Simulation summary

Within Meep, on r2SCAN+U with the gap of HSE06, MgNi4O8 (R-3m) (gap: HSE06, wavelength: 232, period: 120, width: 36, height: 180) is found to have an extinction ratio of the wire-grid polarizer at 232 nm of 23.0 dB and an optical transmittance of the wire grid at a wavelength of 232 nm of 29 %.